When Mn₂Sc₃Sb₃ [P6₃/mcm, no. 193] is calculated with DFT-PBE, the net magnetic moment μ is 0.00 μ_B/atom. When SnZn₂GeN₄ [Pc, no. 7] is calculated with PET-OMat-S (machine-learned potential), the ΔHf is -0.11 eV atom⁻¹. When Ru3Ge [Pm-3m] is calculated with DFT (LDA), the mean atomic volume is 13.4 Å³ per atom. We ran MACE-MPA-0 (machine-learned potential) on AlGa₂GdO₆ [R3, no. 146] (-0.75% uniaxial strain along [0001]) and found that its mean atomic volume is 10.6 Å³ per atom.